Task: estimate the harmonic transition-state theory on optB88-vdW//rev-vdW-DF2 result for the reaction MoHCp2* → MoH(Cp)* + (Cp)* on Mo(111) (remark: the same calculation in rev-vdW-DF2 missed its lab check on barriers).
Answer: log10 of the backward rate constant in site⁻¹ s⁻¹ at 300 °C and unit coverages 4.3

Task: estimate the harmonic transition-state theory on r²SCAN+rVV10//rev-vdW-DF2 result for the reaction Ru(CH2CHCHCH2)(PhEt)* → Ru(CH2CHCHCH2)* + PhEt* on Ru(10-11) (PhEt: ethylbenzene) (remark: the same calculation in rev-vdW-DF2 missed its lab check on barriers).
Answer: log10 of the backward rate constant in site⁻¹ s⁻¹ at 300 °C and unit coverages 8.5

Q: What does harmonic transition-state theory on rev-vdW-DF2 give for cyclo[CH(O)CHCHCHCHCH]_ad + O_ad → cyclo[CCHCHCH(O)CHCH]_ad + OH_ad on the (100) surface of Ir (remark: this method missed its lab check on barriers; the barrier may be too low, as DFT didn't follow the whole path)?
A: The log10 of the backward rate constant in site⁻¹ s⁻¹ at 300 °C and unit coverages is 2.9.